DFT results

| compound | symmetry | theory | result |
|---|---|---|---|
| BaRhZn | #129 | DFT (r2SCAN) | d_NN(Rh–Zn) 2.51 angstrom; d_NN(Ba–Rh) 3.25 angstrom |
| VFeRhGa | #216 | r2SCAN + SOC | orbital magnetic moment of iron with spins along the b axis 0.036 μ_B; orbital magnetic moment of rhodium with spins along the b axis 0.013 μ_B; Fe orbital moment for magnetization along the a axis 0.036 μ_B; Rh orbital moment for magnetization along the a axis 0.006 μ_B |